DFT results

| compound | symmetry | functional | result |
|---|---|---|---|
| VCuCaTe₃ | P2₁/m, No. 11 | r2SCAN+rVV10 | rms displacement along one axis at 298 K (Ca) 0.126 Å; rms displacement along one axis at 298 K (Cu) 0.146 Å; rms displacement along one axis at 298 K (V) 0.112 Å; rms displacement along one axis at 298 K (Te) 0.109 Å |
| SnCa₂O₄ | Pbam, No. 55 | DFT (r2SCAN) | rms displacement along one axis at 298 K (Ca) 0.073 Å; rms displacement along one axis at 298 K (Sn) 0.058 Å; rms displacement along one axis at 298 K (O) 0.075 Å |
| DyCu4Al8 | I4/mmm | DFT (r2SCAN) | rms displacement along one axis at 298 K (Dy) 0.068 Å; rms displacement along one axis at 298 K (Cu) 0.083 Å; rms displacement along one axis at 298 K (Al) 0.080 Å |
| PtSrO₃ | Cmcm, No. 63 | DFT (r2SCAN) | rms displacement along one axis at 298 K (Sr) 0.070 Å; rms displacement along one axis at 298 K (Pt) 0.051 Å; rms displacement along one axis at 298 K (O) 0.071 Å |